- Ca7 F48 Ge8 Sn1 (R3): r²SCAN density 3.42 g/cm³, energy above competing phases 5 meV/atom, cohesive energy 4.63 eV/atom
- O1 Ti3 (P$\bar{3}$1c): r2SCAN+rVV10 density 4.94 g/cm³, energy above competing phases 7 meV/atom, cohesive energy 5.96 eV/atom, states at Fermi level 0.52 per eV per atom
- 6H-SrMnO$_3$ (P6$_3$/mmc): r2SCAN+U density 5.56 g/cm³, energy above competing phases 7 meV/atom
- TlFe(BO3)2 (R-3): r2SCAN+U density 6.14 g/cm³, energy above competing phases -5 meV/atom
- Li2ThPt3 (P6/mmm): r²SCAN density 14.02 g/cm³, energy above competing phases 90 meV/atom, cohesive energy 5.21 eV/atom, states at Fermi level 0.37 per eV per atom
- Al5 K1 N4 O2 (I$\bar{4}$m2): r2SCAN+rVV10 density 3.23 g/cm³, energy above competing phases 75 meV/atom, cohesive energy 5.70 eV/atom
- CeGdO3F (Cmme): r²SCAN density 7.41 g/cm³, energy above competing phases 88 meV/atom, cohesive energy 6.72 eV/atom
- Bi8 Mg8 Ni7 Zn1 (F$\bar{4}$3m): r2SCAN+rVV10 density 8.08 g/cm³, energy above competing phases 20 meV/atom, cohesive energy 3.16 eV/atom, states at Fermi level 0.39 per eV per atom
- LiSrAs (P63/mmc): r²SCAN density 3.95 g/cm³, energy above competing phases -65 meV/atom, cohesive energy 3.29 eV/atom
- Fe2 O5 Y1 (P$\bar{1}$): r2SCAN+U density 5.00 g/cm³, energy above competing phases 105 meV/atom
- Rb3 S12 Sc8 (P2/m), spin-unpolarized: r2SCAN+rVV10 density 3.21 g/cm³, cohesive energy 5.28 eV/atom, states at Fermi level 0.286 per eV per atom
- Bi1 Ce3 Ge4 O16 (C2): r²SCAN density 6.75 g/cm³, energy above competing phases 58 meV/atom, cohesive energy 5.52 eV/atom
- S1 Sc4 Se4 (I4/m): r²SCAN density 4.52 g/cm³, energy above competing phases 25 meV/atom, cohesive energy 5.22 eV/atom, states at Fermi level 0.46 per eV per atom
- GdGa18B5N24 (P1): r²SCAN density 5.89 g/cm³, energy above competing phases 215 meV/atom, cohesive energy 4.83 eV/atom
- Hg1 Se1 Sn1 (Cmme): r2SCAN+rVV10 density 8.30 g/cm³, energy above competing phases 43 meV/atom, cohesive energy 2.58 eV/atom, states at Fermi level 0.13 per eV per atom
- Cs2NaBiBr6 (Fm-3m): r2SCAN+rVV10 density 4.46 g/cm³, energy above competing phases 8 meV/atom, cohesive energy 2.97 eV/atom
- C26 Lu6 Zr21 (R$\bar{3}$m): r²SCAN density 7.54 g/cm³, energy above competing phases 55 meV/atom, cohesive energy 7.32 eV/atom, states at Fermi level 0.25 per eV per atom
- SiO2 (C2): r²SCAN density 2.16 g/cm³, energy above competing phases 11 meV/atom, cohesive energy 6.46 eV/atom; vs experiment: SiO2 (amorphous, fused quartz glass): density = 2.2 g/cm³ (293 K); SiO2 (phase not stated): cohesive energy = 1864.9 kJ/mol, or 6.4428 eV per atom (standard enthalpy of atomization)
- As6 Hg1 K2 O15 (P3): r2SCAN+rVV10 density 5.13 g/cm³, energy above competing phases 70 meV/atom, cohesive energy 4.02 eV/atom
- B1 Be1 Ir2 Sr1 (P4/mmm): r²SCAN density 9.51 g/cm³, energy above competing phases 6 meV/atom, cohesive energy 5.82 eV/atom, states at Fermi level 0.24 per eV per atom
- Al1 C1 Zr3 (Pm$\bar{3}$m): r²SCAN density 5.63 g/cm³, energy above competing phases 79 meV/atom, cohesive energy 6.26 eV/atom, states at Fermi level 0.41 per eV per atom
- Cd29 Li2 Sn2 Te32 (P$\bar{4}$m2): r²SCAN density 5.49 g/cm³, energy above competing phases 33 meV/atom, cohesive energy 2.29 eV/atom
- Ba3 Ca1 Fe5 La1 O13 (P4/mmm): r2SCAN+U density 5.86 g/cm³, energy above competing phases 13 meV/atom
- Ba7 Hf8 N16 Rb1 (Amm2): r²SCAN density 7.78 g/cm³, energy above competing phases 44 meV/atom, cohesive energy 5.94 eV/atom, states at Fermi level 0.31 per eV per atom